First-principles data

Task: estimate the r²SCAN result for Sr3Ga2O6 (strontium gallium oxide) (#139).
Answer: cell volume per atom 13.6 Å³ per atom